Simulation summary

r²SCAN on HSE06 geometries gives a chromium substitutional on aluminum in wurtzite AlN (charge -2, spin 5/2, about C3v symmetry, nucleus: Al with 4 N at 1.81 to 1.92 Å, 3.09 Å from the atom with the most spin, mean of 6 alike) (remark: the isotropic part lacks core polarization) an isotropic component of the aluminum-27 hyperfine interaction of 2.17 MHz and a b(²⁷Al) = (A∥ − A_iso)/2 of 0.55 MHz.
PBEsol on HSE06 geometries predicts that the complex formed by a carbon substitutional on oxygen and an yttrium substitutional on aluminum in sapphire (Al2O3) (charge 0, spin 1, about C1 symmetry, nucleus: Al with 5 O at 1.84 to 2.02 Å and 1 C at 2.10 Å, 2.1 Å from the atom with the most spin) (remark: the isotropic part lacks core polarization) has an isotropic component of the aluminum-27 hyperfine interaction of 32.0 MHz and a b(²⁷Al) = (A∥ − A_iso)/2 of 5.30 MHz.